Calculated properties

[r²SCAN] Sc2SiO5 (space group C2/c): formation energy = -3.57 eV per atom
[r²SCAN] tetragonal Ca5Hg3 (space group #140): formation energy = -0.48 eV per atom [lab value: formation enthalpy = -360 kJ/mol (298 K, Knudsen effusion mass spectrometry)]